Calculated properties

- bare Ru(0001) versus methylated amorphous SiO2 (a model of SiOCH), with 2.8 Si-CH3 and 1.4 OH per nm², initial uptake of tricarbonyl(trimethylenemethane)ruthenium after the inhibitor 2,2,6,6-tetramethyl-3,5-heptanedione (enol) (100 Pa; a layer with a one-molecule gap in each cell wherever it stays), precursor at 10 Pa: transition-state theory on rev-vdW-DF2//r²SCAN+rVV10 (no better than guessing on published processes) (remark: this method missed its lab check on sticking probabilities; first steps on ideal surfaces, not a film's selectivity; one patch of a glass that a learned potential made; the slab may have a lower form; this approach missed its lab check on selectivity; uptake on Ru(0001) is rough; uptake on SiOCH may be too low) log10 of the ratio of the uptake rate on Ru(0001) to that on SiOCH at 150 °C 11.3